DFT results

clean (112̄0)-oriented InN surface, reaction N2H4(g) → N2H3* + H* (dissociative adsorption; N2H3 goes to the In atom and H to the N atom) at two bonded surface atoms (bare In and bare N), 1.40 nm² simulation cell / r²SCAN+rVV10 / d(N-In) of the new bond, product: 2.15 Å / d(H-N) of the new bond, product: 1.02 Å